Simulation summary

formula & case & theory & remark & result \\
\hline
otherwise hydrogen-covered (0001) face of GaN subjected to +1.5% strain parallel to the surface & reaction NH3(g) + CH3* → NH2* + CH4(g) (exchange with a surface group; the molecule's H atom bonds to the surface group's C atom, and the rest of the molecule stays on the surface) at a surface Ga atom, H coverage of 3/4 monolayer, adjacent Ga-H group, surface supercell of 1.08 nm² & r2SCAN+rVV10 & not checked against measurements & activation energy with respect to the adsorbed reactant 1.50 eV; transition state energy with respect to the isolated reactants -0.45 eV; activation energy of the reverse reaction starting from the adsorbed products 0.24 eV \\
c(4×4)β reconstruction of clean GaAs(001) & reaction SiH4(g) → SiH3* + H* (dissociative adsorption) at the two atoms of one dimer (bare As and bare As), mid-block dimer, 1.28 nm² periodic cell & HSE06-D3(BJ)//r2SCAN+rVV10 & r2SCAN+rVV10 missed its lab check on barriers & activation energy with respect to the adsorbed reactant 1.64 eV; transition state energy with respect to the isolated reactants 1.26 eV; overall energy barrier (largest rise from any state to a later one) 1.64 eV \\
methylated amorphous SiO2 as a model for SiOCH, with 2.8 Si–CH3 nm⁻² and 1.4 OH nm⁻² & reaction CHO2* + H2 → HCOOH + H* at a full inhibitor layer of HCOOH (bound by HCOOH + OH* → CHO2* + H2O; 1.4 per nm²), lateral cell area: 1.45 nm² & rev-vdW-DF2//r2SCAN+rVV10 & r2SCAN+rVV10 missed its lab check on layers' densities and losses; one patch of a glass that a learned potential made; the slab may have a lower form & energy barrier with respect to the adsorbed state 1.78 eV; TS energy relative to separated reactants 1.68 eV; energy change of reaction from isolated reactants to adsorbed products 0.65 eV; overall reaction energy, separated reactants to separated products 0.90 eV; desorption energy of the gaseous by-product 0.25 eV \\
hydroxyl-covered (0001) face of hexagonal La2O3 with an areal density of 10.0 OH nm⁻² & reaction O-HfCl3* + H2O → O-HfCl2(OH)* + HCl (co-reactant's ligand exchange; following O-H* + HfCl4 → O-HfCl3* + HCl; the grafted Hf is bonded to one O and two OH of the surface), 1.20 nm² slab cell & ωB97M-V//r2SCAN+rVV10 & r2SCAN+rVV10 missed its lab check on barriers; a higher saddle may lie on the way; a lower path may exist; the barrier may be largely the molecule's release from another site & activation energy with respect to the adsorbed reactant 1.81 eV; transition state energy with respect to the isolated reactants 0.92 eV; reverse activation barrier with an intermediate as starting state 1.42 eV \\